Simulation summary

Formula; Case; Theory; Remark; Ionic polarisation (point-charge model, formal valences) [μC/cm²]
(La, Na) co-doped Ruddlesden-Popper Sr5Ti4O13 (1 La and 1 Na on Sr sites per 2 formula units); most stable ordering found, fully relaxed to zero stress, space group P1, a ≤ b in the undistorted Ruddlesden-Popper cell; r2SCAN+rVV10; "not checked against measurements; functionals disagree on whether it's polar; the cell is polar, so this may be a frozen ferroelectric's response; includes local shifts around the defects"; 6.2
rutile TiO2 supercell (16 formula units) with 1 Zn and 2 Ta substituting for Ti atoms; lowest-energy config. found, stress = 0, SG Cm, ideal rutile axes, a ≤ b; PBEsol; "not checked against measurements; the rutile cell can't hold a distortion that may lower it; functionals disagree on how polar it is; the cell is polar, so this may be a frozen ferroelectric's response; undoped rutile TiO2 comes out much too soft; includes local shifts around the defects"; 6.9
rock-salt BaO supercell with 2 of its 16 Ba atoms replaced by Ca; one quasi-random cell, stress-free, space group Fmm2, pseudocubic axes a ≤ b ≤ c; LDA; "not checked against measurements; functionals disagree on whether it's polar; the cell is polar, so this may be a frozen ferroelectric's response; includes local shifts around the defects"; 10.5
perovskite polymorph of KTaO3; (110) epilayer, -2% equibiaxial strain, Amm2, pseudocubic axes chosen so that a ≤ b; PBEsol; "not checked against measurements; functionals disagree on whether it's polar; the cell is polar, so this may be a frozen ferroelectric's response; the soft mode is very sensitive to the pseudopotentials"; 3.1
perovskite BaTiO3/BaZrO3 (111) superlattice; (m, n) = (2, 2) cation planes, stress σ = 0, SG R-3m, pc axes a ≤ b ≤ c; LDA; "not checked against measurements; functionals disagree on whether it's polar"; 0.0
rutile-structured TiO2 with Sb-for-Ti and N-for-O substitutions (1 and 1, respectively, per 16-f.u. supercell); lowest-energy config. found, stress = 0, SG Cm, ideal rutile axes, a ≤ b; PBEsol; "not checked against measurements; functionals disagree on whether it's polar; the cell is polar, so this may be a frozen ferroelectric's response; undoped rutile TiO2 comes out much too soft; includes local shifts around the defects"; 6.4
CaTiO3 (perovskite, 8 f.u.) with Na-for-Ca substitution (×2) and O vacancy (×1); lowest-energy configuration found, zero stress, space group P1, pseudocubic axes with a ≤ b ≤ c; LDA; "not checked against measurements; the perovskite cell's tilts and polarity may come from its cation order; the cell is polar, so this may be a frozen ferroelectric's response; includes local shifts around the defects"; 11.7
rutile TiO2 supercell (16 formula units) with 1 Y and 1 V substituting for Ti atoms; most stable ordering identified (P1), optimized at zero stress, undistorted rutile axes labeled so that a ≤ b; LDA; "not checked against measurements; the rutile cell can't hold a distortion that may lower it; the cell is polar, so this may be a frozen ferroelectric's response; undoped rutile TiO2 comes out much too soft; includes local shifts around the defects"; 5.5
perovskite SrTiO3/BaZrO3 (111) superlattice; (m, n) = (1, 1) cation planes, stress σ = 0, SG I-4, pc axes a ≤ b ≤ c; r2SCAN+rVV10; "not checked against measurements; its symmetry isn't settled; omits the quantum motion that keeps real SrTiO3 non-polar"; 0.0
rutile TiO2 with 2 Y for Ti and 1 O vacancy in 8 formula units; lowest arrangement found, (110) film clamped to the lattice of MoO2, space group P1, the ideal rutile cell's axes a ≤ b; r2SCAN+rVV10; "not checked against measurements; the rutile cell is partly reconstructed; an anion lies between two sites, so this means little; functionals give different space groups; for one orientation of the dopants; the film keeps a shear from its dopants' order; undoped rutile TiO2 comes out much too soft; includes local shifts around the defects"; 29.5
perovskite BaTiO3 supercell of 8 formula units with 1 Ti replaced by Y and 1 H added interstitially; lowest-energy configuration found, zero stress, space group P1, pseudocubic axes with a ≤ b ≤ c; r2SCAN+rVV10; "not checked against measurements; the cell is polar, so this may be a frozen ferroelectric's response; includes local shifts around the defects"; 22.9
perovskite CaTiO3:(La,K) with 1 La and 1 K on the Ca sublattice, 8 formula units; lowest arrangement found, stress-free, space group R3, pseudocubic axes a ≤ b ≤ c; r2SCAN+rVV10; "not checked against measurements; the perovskite cell's tilts and polarity may come from its cation order; the cell is polar, so this may be a frozen ferroelectric's response; includes local shifts around the defects"; 24.5
rutile-phase TiO2 doped substitutionally with 1 Gd in place of Ti and interstitially with 1 H per 16 formula units; most stable ordering identified (P1), optimized at zero stress, undistorted rutile axes labeled so that a ≤ b; LDA; "not checked against measurements; the rutile cell can't hold a distortion that may lower it; the cell is polar, so this may be a frozen ferroelectric's response; undoped rutile TiO2 comes out much too soft; includes local shifts around the defects"; 8.7
rutile TiO2 supercell (16 formula units) with 1 Ga and 1 V substituting for Ti atoms; lowest-energy config. found, stress = 0, SG Cm, ideal rutile axes, a ≤ b; PBEsol; "not checked against measurements; the cell is polar, so this may be a frozen ferroelectric's response; undoped rutile TiO2 comes out much too soft; includes local shifts around the defects"; 9.5
Ruddlesden-Popper Sr5Zr4O13; stress-free, space group Cmc21, the ideal Ruddlesden-Popper cell's axes a ≤ b; PBEsol; "not checked against measurements; the cell is polar, so this may be a frozen ferroelectric's response"; 3.8
Si-substituted perovskite BaZrO3 (1 Si on Zr sites per 8 formula units); stress-free, space group Cm, pseudocubic axes a ≤ b ≤ c; r2SCAN+rVV10; "not checked against measurements; functionals disagree on how polar it is; the cell is polar, so this may be a frozen ferroelectric's response; its symmetry isn't settled; includes local shifts around the defects"; 6.1
rutile TiO2 supercell (16 formula units) with 1 Sc and 1 P substituting for Ti atoms; energetically lowest arrangement found, zero-stress geometry, Fmm2, a_rutile ≤ b_rutile (ideal rutile cell); r2SCAN+rVV10; "not checked against measurements; functionals disagree on whether it's polar; the cell is polar, so this may be a frozen ferroelectric's response; undoped rutile TiO2 comes out much too soft; includes local shifts around the defects"; 3.1
rutile-structured TiO2 with P-for-Ti and N-for-O substitutions (1 and 1, respectively, per 16-f.u. supercell); lowest-energy config. found, stress = 0, SG Cm, ideal rutile axes, a ≤ b; PBEsol; "not checked against measurements; the rutile cell is partly reconstructed; the rutile cell can't hold a distortion that may lower it; the cell is polar, so this may be a frozen ferroelectric's response; undoped rutile TiO2 comes out much too soft; includes local shifts around the defects"; 32.4
anatase TiO2 supercell of 16 formula units with 1 In and 1 Sb substituting for Ti; most stable of the configurations tested, unstressed, P1 space group, axes in the ideal anatase setting with a ≤ b; r2SCAN+rVV10; "not checked against measurements; functionals disagree on whether it's polar; the cell is polar, so this may be a frozen ferroelectric's response; includes local shifts around the defects"; 1.3
perovskite CaTiO3 with 4 Ca replaced by Bi and 4 Ti by Sc in a supercell of 8 formula units; single SQS, fully relaxed, space group Cc, pseudocubic a ≤ b ≤ c; PBEsol; "not checked against measurements; the perovskite cell's tilts and polarity may come from its cation order; the cell is polar, so this may be a frozen ferroelectric's response; includes local shifts around the defects"; 53.7
Bi-substituted SrHfO3 perovskite (2 Bi replacing Sr, 1 Sr vacancy, 8-f.u. cell); most stable of the arrangements considered, mechanically free, symmetry Pm, pseudocubic a, b, c from shortest to longest; r2SCAN+rVV10; "not checked against measurements; the cell is polar, so this may be a frozen ferroelectric's response; includes local shifts around the defects"; 8.4
rutile TiO2 with 2 Ti replaced by Y and 1 oxygen vacancy in a supercell of 8 formula units; lowest-energy configuration found, (101) film coherently strained to SnO2, space group P1, ideal rutile axes; PBEsol; "not checked against measurements; the film keeps a shear from its dopants' order; undoped rutile TiO2 comes out much too soft; includes local shifts around the defects"; 9.8
Ba-substituted perovskite SrTiO3 (4 Ba on Sr sites per 8 formula units); one quasi-random cell, (110) film at 0% biaxial strain, space group Cc, pseudocubic axes a ≤ b; PBEsol; "not checked against measurements; for one orientation of the dopants; the cell is polar, so this may be a frozen ferroelectric's response; omits the quantum motion that keeps real SrTiO3 non-polar; includes local shifts around the defects"; 18.9
rutile-phase TiO2 doped substitutionally with 1 Zn in place of Ti and interstitially with 2 H per 16 formula units; most stable ordering identified (P1), optimized at zero stress, undistorted rutile axes labeled so that a ≤ b; PBEsol; "not checked against measurements; the rutile cell can't hold a distortion that may lower it; functionals disagree on whether it's polar; the cell is polar, so this may be a frozen ferroelectric's response; undoped rutile TiO2 comes out much too soft; includes local shifts around the defects"; 1.7